When V_{C}-mediated Al_{C} diffusion in C (space group No. 227) (diamond-cubic, charge state -2, unpaired electrons: 1) is calculated with r2SCAN (remark: The r2SCAN search in the smaller supercell gave a path whose top lies 0.2 eV above this path's highest saddle in that same cell), the energy barrier for three-dimensional migration is 7.24 eV and the highest transition state energy for dopant hopping is 7.24 eV.
We ran r2SCAN on the Ag₃PO₄ (112) surface (space group No. 121) (top layer 3 O, then Ag₃P, from the bulk band edges) and found that its EA is 5.66 eV.